{"formula": "Co(0001) on CaF2(110) (fluorite structure)", "xc": "r2SCAN+rVV10 with HSE06 band edges", "n-type Schottky barrier [eV]": 4.36}
{"formula": "PtAs₂(100)/InGaAs₂(001) [zincblende (100)] interface", "xc": "r2SCAN+rVV10", "work of separation per unit area [J m⁻²]": 1.18, "minimum interfacial distance [angstrom]": 2.48, "interface dipole potential step ΔV [eV]": 1.55}
{"formula": "GaAsSb (Sb content 50%)–In₀.₂₅Al₀.₀₆₂₅Ga₀.₆₈₇₅As heterointerface grown on AlP₀.₃₇₅Sb₀.₆₂₅(110)", "xc": "HSE06 with spin–orbit coupling", "conduction-band offset (second layer minus the first layer) [eV]": -0.432, "valence-band offset (first layer minus the second layer) [eV]": 0.334, "theoretical energy gap of the first layer [eV]": 0.681, "theoretical energy gap of the second layer [eV]": 0.582}
{"formula": "InGaAs (In content 43.75%)–In₀.₇₅Al₀.₂₅As₀.₃₇₅P₀.₆₂₅ heterointerface grown on In₀.₃₇₅Al₀.₆₂₅As(001)", "xc": "HSE06 with spin–orbit coupling", "conduction-band offset (second layer minus the first layer) [eV]": 0.420, "valence-band offset (first layer minus the second layer) [eV]": 0.361, "theoretical energy gap of the first layer [eV]": 0.719, "theoretical energy gap of the second layer [eV]": 1.50}
{"formula": "SnS on Mo0.75W0.25Se2", "xc": "r2SCAN+rVV10 with HSE06 band edges", "conduction-band offset (top layer minus the bottom layer) [eV]": 0.715}
{"formula": "interface between In₃Hf and a-HfO₂", "xc": "r2SCAN", "remark": "a learned potential made the glass", "Φ_m,vac (separated metal slab) [eV]": 3.99, "unrelaxed work of adhesion [J m⁻²]": 0.922}
{"formula": "Bi₄Se₃(0001)/cubic HfO₂(111) interface", "xc": "r2SCAN+rVV10", "remark": "this method failed a lab check: work of separation", "work of separation per unit area [J m⁻²]": 0.331}
{"formula": "ZnGa₂O₄(111)/ZrCl₂(0001) junction", "xc": "r2SCAN+rVV10 with HSE06 band edges", "valence-band offset (film minus the substrate) [eV]": -1.10, "conduction-band offset (film minus the substrate) [eV]": 1.95}